Computed values

compound & symmetry & case & method & remark & result \\
\hline
aluminum nitride & - & nitrogen monovacancy (V_N), defect charge of +3 & PBEsol (partly with r²SCAN force constants) + T-matrix & not checked against measurements; the defect's scattering is probably a little low; a charged defect's resonance can depend on the cell's size; a lower structure may have been missed; this charge state may not be the stable one & lowest phonon scattering resonance frequency (sharp or broad) from phase-shift analysis 5.9 THz \\
1T-HfS2 & P-3m1 & Cl on S's site & DFT-HSE06 & a less sure level; may be too deep; this method missed its lab check & (0/+) level's depth below the conduction band minimum 0.14 eV \\
gas-phase reaction HfFI3 + HI → HfI4 + HF & - & - & ωB97X-D3(BJ) & - & 298 K reaction entropy at 1 bar -24.1 J/(mol K); zero-point vibrational energy contribution to the heat of reaction 6.5 kJ mol⁻¹ \\
bare β-Si3N4(10-10) & - & N atom (bonded to 2 C and Hf; one of 2 alike) of intact adsorbed Hf(NMe2)4, coverage 0.76 per nm² & HSE06 ΔSCF on r²SCAN+rVV10 geometries & its lab check passed, but had no case like this; at best metastable, as a reacted form is lower; a bond of the surface opens & N 1s binding energy (referenced to the vacuum level of the adsorbate-free surface, calibrated to one measured line) 404.57 eV; ΔE_B(N 1s) relative to the substrate line 0.98 eV \\
near-interface V_Mo in a-HfO2/1L MoS2 & - & 3.1 Å into monolayer MoS2 from interface 2, site bonded to 6 S & HISS & one site in one model; not converged with the cell's size; a broken-symmetry spin state; the same calculation in HSE06 missed its lab check & ε(+4/+3) − E_VBM (monolayer MoS2) 0.30 eV; ε(+3/+2) − E_VBM (monolayer MoS2) 0.69 eV \\
wurtzite AlN with In on 8.33% of the cation sites and La on 8.33% of the cation sites & - & stress-free, one quasi-random Al40In4La4N48 cell, uniform polarization reversal through the layered hexagonal structure & r²SCAN+rVV10 & - & average displacement of the anions with respect to the cations 1.209 Å; average effective charge carried by an anion during switching -2.96 e \\
amorphous Ga-Zn oxide (Ga:Zn = 5:1) & - & Ga atom (bonded to 4 O; 2.47 Å from the defect) at an O vacancy holding two H (charge +2; as one H on metal and a hydroxyl; the missing O was bonded to 3 Ga; nearest metals Ga at 1.8 Å, Ga at 1.8 Å, Ga at 2.5 Å, Ga at 3.3 Å and Ga at 3.4 Å) & LAK on r²SCAN geometries & such values missed their lab check; a learned potential made the glass & C_Q(⁷¹Ga) -20.8 MHz \\
bare Ir(111) & - & ordered monolayer of the phosphonic acid C6H7O3P (R-PO(OH)2 → RPO3* + H2, R = phenyl), 4.49 molecules per nm², 2 per cell & rev-vdW-DF2 & this kind of calculation missed its lab check; such changes were mostly too negative & WF shift vs. uncoated substrate -2.03 eV \\
amorphous Ga-Zn-O with Ga:Zn = 1:2 & - & O atom (bonded to 3 Ga at 1.85 to 1.89 Å), defect-free, melt-quenched sample 4 & r²SCAN with semicore states & such values missed their lab check; a learned potential made the glass & electric quadrupole coupling constant C_Q of the O-17 nucleus 5.82 MHz \\
the gas-phase protolysis MoI4 + (CH3)3CNH2 → Mo((CH3)3CNH)I3 + HI & - & - & r²SCAN-D4//ωB97X-D3(BJ) & the same calculation in ωB97M-V missed its lab check on transition metals' reaction enthalpies & enthalpy change of the reaction at 298 K 26.0 kJ mol⁻¹ \\
cubic zinc sulphide & - & hydrogen interstitial (H(i)), charge -1, C2v symmetry, local vibrational mode: the 3rd highest of 3, a bend or wag of H across its bonds to Zn and Zn & HSE06 at r²SCAN's lattice & - & harmonic vibrational frequency (64-site supercell, single k-point) 843 cm-1 \\
reaction MoCpN(CO)* → MoCpN* + CO* on Mo(110) precovered with 10.7 O per nm² & - & A = 1.12 nm² & harmonic transition-state theory on optB88-vdW//rev-vdW-DF2 & the same calculation in rev-vdW-DF2 missed its lab check on clean surfaces' barriers; the layer rearranges into a higher form than its reference, and a lower one may exist; the layer has a lower arrangement that the search missed; the barrier may be far too high, as the path may not begin at the reactant's lowest pose & log10 of the forward rate constant in s⁻¹ at 200 °C -1.3; log10 of the forward rate constant in s⁻¹ at 300 °C 1.2; log10 of the forward rate constant in s⁻¹ at 400 °C 3.0 \\